Computed values

zinc-blende SiC (3C, F-43m) with 6.25% In substitution on the C sublattice (3.0×10²¹ dopants/cm³), neutral dopants arranged periodically, fixed undoped r2SCAN cell, without spin-orbit interaction; LAK on r²SCAN geometries (remark: not checked against measurements; the valence band edge is ill-defined); calculated mean energy of the In p level in the gap (above the valence band edge) 1.48 eV; calculated bottom of the In p level in the gap (above the valence band edge) 1.02 eV; calculated top of the In p level in the gap (above the valence band edge) 1.93 eV; fractional occupation of the In p impurity level within the gap 85 %; share on In of the In p level in the gap 32 %